monoclinic gallia, Fe on the Ga site (Fe_Ga), charge 0, spin 5/2, on the Ga site with 6 O at a mean 2.00 Å, about Cs symmetry, nucleus: Fe with 6 O at 1.96 to 2.12 Å, part of the defect and with the most spin by HSE06 (remark: transition-metal guests' couplings missed their lab check; the orbital term is left out, and may be large) -> smallest-magnitude eigenvalue of the iron-57 hyperfine A-tensor -20.7 MHz, ⁵⁷Fe hyperfine principal value of intermediate magnitude -20.9 MHz, ⁵⁷Fe HFC tensor eigenvalue of greatest magnitude -20.9 MHz, core polarisation contribution to the ⁵⁷Fe Fermi contact coupling -30.0 MHz